DFT results

Ba<sub>2</sub>BiSbO<sub>6</sub> (space group #8), 2/2 SL by HSE06 → mean interatomic distance between bismuth and its 6 nearest neighbouring atoms 2.317 Å, mean interatomic distance between antimony and its 6 nearest neighbouring atoms 2.034 Å
BiSbTe<sub>2</sub>Se<sub>2</sub> (space group #8), 1/1 SL by PBEsol → mean interatomic distance between bismuth and its 6 nearest neighbouring atoms 3.051 Å, mean interatomic distance between antimony and its 6 nearest neighbouring atoms 3.001 Å